DFT results

Q: What does DFT (r2SCAN) give for RuCo4In2Ga (I4mm) (remark: doubtful: it includes the strain energy of another functional's geometry)?
A: The energy of mixing from RuCo4Ga3 and RuCo4In3 in the P4/mmm structure is 26.40 meV/atom.